First-principles data

formula, system, theory, remark, result
baddeleyite-type HfO2, "Sc_Hf–Sc_Hf complex, charge -1, spin 1/2, about C1 symmetry, nucleus: O with 2 Hf at 2.03 to 2.11 Å and 1 Sc at 2.06 Å, 2.81 Å from the atom with the most spin", HSE, this charge is never the stable one, atomic p spin population ρ_p (PAW sphere) 0.033 electrons
gaseous RuCpMe(CO)2, name: dicarbonyl(cyclopentadienyl)(methyl)ruthenium, G0W0@ωB97X-D3(BJ)//ωB97X-D3(BJ), not checked against measurements, "binding energy of occupied level 19 counted down from the HOMO, degenerate levels counted once 21.2 eV; binding energy of occupied level 20 counted down from the HOMO, degenerate levels counted once 23.1 eV; binding energy of occupied level 21 counted down from the HOMO, degenerate levels counted once 27.5 eV; binding energy of occupied level 22 counted down from the HOMO, degenerate levels counted once 34.1 eV"
rutile SnO2, "Nb_Sn–V_Sn complex, lowest-energy configuration for each charge state", r²SCAN, not checked against measurements, "lowest diagonal component of the elastic dipole tensor in its principal axes, for charge state -3 and a Fermi level at the valence band edge (positive if it swells the crystal) 4.4 eV; intermediate principal double-force moment of the defect (elastic dipole, positive = expansive), charge -3, Fermi level at the top of the valence band 10.1 eV; elastic dipole tensor, max. principal value (q = -3, E_F at VBM, > 0 for expansion) 11.7 eV"
RuH(PF3)4 on Al/Ru-terminated RuAl(110), -, rev-vdW-DF2, this method missed its lab check, "formation energy relative to Ru(s), HF(g), PH3(g) and H2(g) -10.32 eV"
non-crystalline InGaZnO4 carrying 6.9 OH per nm² of surface, "surface O atom (bonded to Ga and 2 Zn; 2.8 Å below the adsorbate-free surface's top heavy atom) beside intact adsorbed (3-dimethylaminopropyl)dimethylindium, surface coverage 0.86 nm⁻²", PBEsol ΔSCF on r²SCAN+rVV10 geometries, "its lab check passed, but had no case like this; one small patch, and a learned potential made the glass; the surface is metastable, as it has a lower form; partly dissociated, with a bond stretched by over 18%; a bond of the surface opens", "E_B(O 1s) (adsorbate-free surface E_vac = 0, calibrated to one experimental line) 534.97 eV; O 1s binding energy shift relative to the substrate peak 0.32 eV"
the reaction Hf(NH2)Br* → HfBr* + NH2* on Hf/N-terminated HfN(100), -, harmonic transition-state theory on RPBE//rev-vdW-DF2, -, "base-10 logarithm of the forward reaction rate constant in s⁻¹ at 200 °C -3.9; base-10 logarithm of the forward reaction rate constant in s⁻¹ at 300 °C -1.0; base-10 logarithm of the forward reaction rate constant in s⁻¹ at 400 °C 1.0; log10(k_rev/s⁻¹) at 300 °C, per site at unit coverages 11.3"
Cu(110) (clean surface), "ordered monolayer of the carboxylic acid C19H38O2 (R-COOH → RCOO* + ½ H2, R = octadecyl), 3.72 molecules/nm², 1 per cell", optB88-vdW on rev-vdW-DF2 geometries, this kind of calculation missed its lab check; such changes were mostly too negative; noisy by about 0.05 eV; a thicker slab binds a little more weakly, work function change upon coating -0.28 eV
"Y,V co-doped antipolar orthorhombic Pbca ZrO2 with 9.38% Y and 9.38% V on the cation sites", "zero external stress, random alloy modelled by one Zr26Y3V3O64 SQS", r²SCAN+rVV10, -, effective coordination number of Y 6.8; average bond length of Y 2.267 Å; effective coordination number of Zr 6.7; average bond length of Zr 2.145 Å; effective coordination number of V 4.7; average bond length of V 1.877 Å